Computed values

Cu2SiSeS2 in Imm2, temperature: 300, mass of: Se, mass: 127.6 by Boltzmann equation in r2SCAN, with Se's mass set to 127.6 → average lattice thermal conductivity at 300 K (BTE, r2SCAN) with the atomic mass of one element changed 5.05 W/(m·K), lattice thermal conductivity along the most conductive direction at 300 K (BTE, r2SCAN, atomic mass of one element changed) 6.59 W/(m·K), κ_lat along the lowest-conductivity axis (T = 300 K, BTE, r²SCAN, mass of one atomic species changed) 4.02 W/(m·K), ratio of κ_ph along the most conductive direction to that along the least conductive at 300 K with one element assigned a different mass (Boltzmann transport, r²SCAN meta-GGA) 1.64, r2SCAN BTE isotope-pure κ_ph at T = 300 K, averaged over directions, with one element assigned a different mass 5.12 W/(m·K), average phonon linewidth-to-frequency ratio at 300 K from the r2SCAN Boltzmann transport equation with the mass of one element modified 2.97 %
orthorhombic Cu2GeTeS2 in Imm2, no. 44, temperature: 300, mass of: Ge, mass: 28.1 by Boltzmann equation in r2SCAN, with Ge's mass set to 28.1 → average lattice thermal conductivity at 300 K (BTE, r2SCAN) with the atomic mass of one element changed 5.72 W/(m·K), lattice thermal conductivity along the most conductive direction at 300 K (BTE, r2SCAN, atomic mass of one element changed) 7.21 W/(m·K), κ_lat along the lowest-conductivity axis (T = 300 K, BTE, r²SCAN, mass of one atomic species changed) 4.91 W/(m·K), ratio of κ_ph along the most conductive direction to that along the least conductive at 300 K with one element assigned a different mass (Boltzmann transport, r²SCAN meta-GGA) 1.47, r2SCAN BTE isotope-pure κ_ph at T = 300 K, averaged over directions, with one element assigned a different mass 5.83 W/(m·K), average phonon linewidth-to-frequency ratio at 300 K from the r2SCAN Boltzmann transport equation with the mass of one element modified 3.22 %
cubic ordered Hg0.25Cd0.75Te in P-43m, no. 215, temperature: 300, mass of: Hg, mass: 112.4 by Boltzmann equation in r2SCAN+rVV10, with Hg's mass set to 112.4 → average lattice thermal conductivity at 300 K (BTE, r2SCAN) with the atomic mass of one element changed 1.77 W/(m·K), lattice thermal conductivity along the most conductive direction at 300 K (BTE, r2SCAN, atomic mass of one element changed) 1.77 W/(m·K), κ_lat along the lowest-conductivity axis (T = 300 K, BTE, r²SCAN, mass of one atomic species changed) 1.77 W/(m·K), ratio of κ_ph along the most conductive direction to that along the least conductive at 300 K with one element assigned a different mass (Boltzmann transport, r²SCAN meta-GGA) 1.00, r2SCAN BTE isotope-pure κ_ph at T = 300 K, averaged over directions, with one element assigned a different mass 1.77 W/(m·K), average phonon linewidth-to-frequency ratio at 300 K from the r2SCAN Boltzmann transport equation with the mass of one element modified 4.40 %
tetragonal CdMnGa4S8 in P-4, no. 81, temperature: 300, mass of: Cd, mass: 65.4 by Boltzmann equation in r2SCAN+rVV10, with Cd's mass set to 65.4 (remark: without scattering by spins) → average lattice thermal conductivity at 300 K (BTE, r2SCAN) with the atomic mass of one element changed 9.03 W/(m·K), lattice thermal conductivity along the most conductive direction at 300 K (BTE, r2SCAN, atomic mass of one element changed) 10.83 W/(m·K), κ_lat along the lowest-conductivity axis (T = 300 K, BTE, r²SCAN, mass of one atomic species changed) 8.14 W/(m·K), ratio of κ_ph along the most conductive direction to that along the least conductive at 300 K with one element assigned a different mass (Boltzmann transport, r²SCAN meta-GGA) 1.33, r2SCAN BTE isotope-pure κ_ph at T = 300 K, averaged over directions, with one element assigned a different mass 9.15 W/(m·K), κ_L along a at 300 K (BTE, r2SCAN, one element's mass modified) 8.14 W/(m·K)
Cu2BeSiTe4 in I-42m, temperature: 300, mass of: Te, mass: 79.0 by Boltzmann equation in r2SCAN, with Te's mass set to 79 → average lattice thermal conductivity at 300 K (BTE, r2SCAN) with the atomic mass of one element changed 11.44 W/(m·K), lattice thermal conductivity along the most conductive direction at 300 K (BTE, r2SCAN, atomic mass of one element changed) 12.63 W/(m·K), κ_lat along the lowest-conductivity axis (T = 300 K, BTE, r²SCAN, mass of one atomic species changed) 9.05 W/(m·K), ratio of κ_ph along the most conductive direction to that along the least conductive at 300 K with one element assigned a different mass (Boltzmann transport, r²SCAN meta-GGA) 1.40, r2SCAN BTE isotope-pure κ_ph at T = 300 K, averaged over directions, with one element assigned a different mass 11.68 W/(m·K), average phonon linewidth-to-frequency ratio at 300 K from the r2SCAN Boltzmann transport equation with the mass of one element modified 0.99 %
monoclinic Cu2CdSiSeS3 in Cm, no. 8, temperature: 300, mass of: Cu, mass: 107.9 by Boltzmann equation in r2SCAN, with Cu's mass set to 107.9 → average lattice thermal conductivity at 300 K (BTE, r2SCAN) with the atomic mass of one element changed 3.06 W/(m·K), lattice thermal conductivity along the most conductive direction at 300 K (BTE, r2SCAN, atomic mass of one element changed) 3.48 W/(m·K), κ_lat along the lowest-conductivity axis (T = 300 K, BTE, r²SCAN, mass of one atomic species changed) 2.53 W/(m·K), ratio of κ_ph along the most conductive direction to that along the least conductive at 300 K with one element assigned a different mass (Boltzmann transport, r²SCAN meta-GGA) 1.37, r2SCAN BTE isotope-pure κ_ph at T = 300 K, averaged over directions, with one element assigned a different mass 3.09 W/(m·K), average phonon linewidth-to-frequency ratio at 300 K from the r2SCAN Boltzmann transport equation with the mass of one element modified 2.90 %
La2ReO5 in I4/m, temperature: 300, mass of: La, mass: 300.0 by Boltzmann equation in r2SCAN, with La's mass set to 300 → average lattice thermal conductivity at 300 K (BTE, r2SCAN) with the atomic mass of one element changed 5.88 W/(m·K), lattice thermal conductivity along the most conductive direction at 300 K (BTE, r2SCAN, atomic mass of one element changed) 5.95 W/(m·K), κ_lat along the lowest-conductivity axis (T = 300 K, BTE, r²SCAN, mass of one atomic species changed) 5.74 W/(m·K), ratio of κ_ph along the most conductive direction to that along the least conductive at 300 K with one element assigned a different mass (Boltzmann transport, r²SCAN meta-GGA) 1.04, r2SCAN BTE isotope-pure κ_ph at T = 300 K, averaged over directions, with one element assigned a different mass 5.88 W/(m·K), average phonon linewidth-to-frequency ratio at 300 K from the r2SCAN Boltzmann transport equation with the mass of one element modified 2.43 %
tetragonal Ga4GeSb2Se in I-42m, no. 121, temperature: 300, mass of: Sb, mass: 75.0 by Boltzmann equation in r2SCAN+rVV10, with Sb's mass set to 75 → average lattice thermal conductivity at 300 K (BTE, r2SCAN) with the atomic mass of one element changed 10.15 W/(m·K), lattice thermal conductivity along the most conductive direction at 300 K (BTE, r2SCAN, atomic mass of one element changed) 10.31 W/(m·K), κ_lat along the lowest-conductivity axis (T = 300 K, BTE, r²SCAN, mass of one atomic species changed) 10.07 W/(m·K), ratio of κ_ph along the most conductive direction to that along the least conductive at 300 K with one element assigned a different mass (Boltzmann transport, r²SCAN meta-GGA) 1.02, r2SCAN BTE isotope-pure κ_ph at T = 300 K, averaged over directions, with one element assigned a different mass 10.33 W/(m·K), average phonon linewidth-to-frequency ratio at 300 K from the r2SCAN Boltzmann transport equation with the mass of one element modified 1.10 %
orthorhombic Al2SiO5 in Pnnm, no. 58, temperature: 300, mass of: Al, mass: 69.7 by Boltzmann equation in r2SCAN, with Al's mass set to 69.7 → average lattice thermal conductivity at 300 K (BTE, r2SCAN) with the atomic mass of one element changed 10.47 W/(m·K), lattice thermal conductivity along the most conductive direction at 300 K (BTE, r2SCAN, atomic mass of one element changed) 12.53 W/(m·K), κ_lat along the lowest-conductivity axis (T = 300 K, BTE, r²SCAN, mass of one atomic species changed) 7.51 W/(m·K), ratio of κ_ph along the most conductive direction to that along the least conductive at 300 K with one element assigned a different mass (Boltzmann transport, r²SCAN meta-GGA) 1.67, r2SCAN BTE isotope-pure κ_ph at T = 300 K, averaged over directions, with one element assigned a different mass 10.50 W/(m·K), average phonon linewidth-to-frequency ratio at 300 K from the r2SCAN Boltzmann transport equation with the mass of one element modified 1.93 %
monoclinic Zn2Al2S5 in C2, no. 5, temperature: 300, grain: 20, mass of: Al, mass: 65.4 by Boltzmann equation in r2SCAN, with Al's mass set to 65.4 → average lattice thermal conductivity at 300 K (BTE, r2SCAN) with the atomic mass of one element changed 9.83 W/(m·K), lattice thermal conductivity along the most conductive direction at 300 K (BTE, r2SCAN, atomic mass of one element changed) 11.63 W/(m·K), κ_lat along the lowest-conductivity axis (T = 300 K, BTE, r²SCAN, mass of one atomic species changed) 8.82 W/(m·K), ratio of κ_ph along the most conductive direction to that along the least conductive at 300 K with one element assigned a different mass (Boltzmann transport, r²SCAN meta-GGA) 1.32, r2SCAN BTE isotope-pure κ_ph at T = 300 K, averaged over directions, with one element assigned a different mass 9.99 W/(m·K), average phonon linewidth-to-frequency ratio at 300 K from the r2SCAN Boltzmann transport equation with the mass of one element modified 1.36 %
hexagonal MgMoN2 in P63/mmc, no. 194, temperature: 300, mass of: Mg, mass: 96.0 by Boltzmann equation in r2SCAN, with Mg's mass set to 96 → average lattice thermal conductivity at 300 K (BTE, r2SCAN) with the atomic mass of one element changed 42.35 W/(m·K), lattice thermal conductivity along the most conductive direction at 300 K (BTE, r2SCAN, atomic mass of one element changed) 49.25 W/(m·K), κ_lat along the lowest-conductivity axis (T = 300 K, BTE, r²SCAN, mass of one atomic species changed) 28.56 W/(m·K), ratio of κ_ph along the most conductive direction to that along the least conductive at 300 K with one element assigned a different mass (Boltzmann transport, r²SCAN meta-GGA) 1.72, r2SCAN BTE isotope-pure κ_ph at T = 300 K, averaged over directions, with one element assigned a different mass 63.81 W/(m·K), average phonon linewidth-to-frequency ratio at 300 K from the r2SCAN Boltzmann transport equation with the mass of one element modified 0.33 %
2H-YCuO2 in P63/mmc, temperature: 300, mass of: Cu, mass: 197.0 by Boltzmann equation in r2SCAN, with Cu's mass set to 197 → average lattice thermal conductivity at 300 K (BTE, r2SCAN) with the atomic mass of one element changed 17.00 W/(m·K), lattice thermal conductivity along the most conductive direction at 300 K (BTE, r2SCAN, atomic mass of one element changed) 21.62 W/(m·K), κ_lat along the lowest-conductivity axis (T = 300 K, BTE, r²SCAN, mass of one atomic species changed) 14.69 W/(m·K), ratio of κ_ph along the most conductive direction to that along the least conductive at 300 K with one element assigned a different mass (Boltzmann transport, r²SCAN meta-GGA) 1.47, r2SCAN BTE isotope-pure κ_ph at T = 300 K, averaged over directions, with one element assigned a different mass 17.74 W/(m·K), average phonon linewidth-to-frequency ratio at 300 K from the r2SCAN Boltzmann transport equation with the mass of one element modified 1.47 %